Calculated properties

BaGa [#166], neutral interstitial O, supercell of 28 atoms, under barium-rich conditions
functional: r²SCAN
E_form: -3.96 eV

La6PtSe3S2 [P-1], neutral Se vacancy (site 2 of 2), 36-atom cell, from the pure elements
functional: GGA-PBEsol
E_form: 4.70 eV

HfSnS2 [#166], neutral vacant Sn site, 36-atom supercell, referenced to the pure elements
functional: r²SCAN
remark: doubtful: it includes the strain energy of another functional's geometry
E_form: -0.17 eV

Cd5Zn2Se3Te4 [#160], neutral vacant Cd site (site 1 of 5), 42-atom supercell, referenced to the pure elements
functional: AM05
remark: doubtful: it includes the strain energy of another functional's geometry
E_form: 3.21 eV

KAg2SbSe4 [#121], neutral vacant Se site, 32-atom supercell, referenced to the pure elements
functional: GGA-PBEsol
E_form: 0.32 eV

Ta3TiV2C6 [#156], neutral vacant Ti site, 48-atom supercell, referenced to the pure elements
functional: MACE-MPA-0 (machine-learned potential)
E_form: 5.89 eV

Na3LuCl6 [#148], neutral Lu on the Na site (site 1 of 2), 30-atom supercell, referenced to the pure elements
functional: HSE
remark: doubtful: it includes the strain energy of another functional's geometry
E_form: 3.99 eV

CdZn7Se2Te6 [#25], neutral vacant Zn site (site 4 of 5), 32-atom supercell, referenced to the pure elements
functional: GGA-PBEsol
E_form: 2.35 eV